First-principles data

When a surface W atom (bonded to H and 10 W, and to Si of the adsorbate; level with the adsorbate-free surface's top heavy atom) beside reacted SiH2Cl2 (split into SiH2 (on W) and 2 × Cl (on W)) on clean W(110) surface (coverage 0.88 × 10¹⁴ cm⁻²) is calculated with r²SCAN+rVV10 (remark: other products may be lower), the r(W-H) is 1.83 angstrom, the W-W bond length (min) is 2.70 angstrom, the longest W–W bond length is 3.27 angstrom and the W–Si(ads) bond length is 2.46 angstrom.